First-principles data

bare Ge(111)-(2×2) surface with adatoms, reaction Si4H10(g) → Si2H5* + Si2H5* (dissociative adsorption; Si2H5 goes to the Ge rest atom and Si2H5 to the Ge adatom) at an adatom and the nearest rest atom (bare Ge and bare Ge), A = 1.66 nm² per surface cell | transition-state theory on rev-vdW-DF2//r²SCAN+rVV10 (remark: r2SCAN+rVV10 missed its lab check on barriers) | log10 of the rate coefficient in s⁻¹ for crossing the barrier out of the adsorbed state at 300 °C 5.8 | log10 of the rate coefficient in s⁻¹ for crossing the barrier out of the adsorbed state at 400 °C 6.7 | log10 of the rate coefficient in s⁻¹ for crossing the barrier out of the adsorbed state at 500 °C 7.4
MFM capacitor at V = 0 (film: Pca21 ZrO2 (001), both electrodes: Mo (110)), 8 cation planes thick, bcc Mo strained to fit the film, abrupt single-domain model, polarization counted from cubic fluorite, with 1/2 O added and 1/2 H added for each outermost cation at its top interface, at the top electrode | TASK on r²SCAN+rVV10 geometries (remark: the same calculation in r2SCAN+rVV10 missed its lab check; includes any change in the interface's bonding) | electron barrier change ΔΦn upon polarization switching (away from the electrode minus toward it) -0.07 eV
Si(100)-(2×1) with coadsorbed OH and H (one pair per dimer, all OH along one edge of the dimer row), band of the bend of SiH bonded to three Si (2 modes per cell) at the reacting site before the step O-H* + O-HfCl3* → (O)2HfCl2* + HCl (earlier: HfCl4 binds at O-H and loses Cl as HCl), in-plane cell area of 1.2 nm² | r²SCAN+rVV10 | ω_harm (intensity-weighted mean) 612 cm^-1 | harmonic frequency of the deuterated isotopologue (D replacing H) 456 cm^-1
clean 4H-SiC (11-20), C atom (bonded to 3 H and C) of intact adsorbed acetic acid, at a coverage of 0.93/nm² | r²SCAN ΔSCF on r²SCAN+rVV10 geometries (remark: at best metastable, as a reacted form is lower) | C 1s binding energy (referenced to the vacuum level of the adsorbate-free surface, calibrated to one measured line) 290.04 eV | C 1s relative binding energy (substrate line set to zero) 2.23 eV | initial-state component of the C 1s binding energy shift with respect to the substrate line 0.78 eV | relaxation contribution to the C 1s chemical shift with respect to the substrate peak 1.45 eV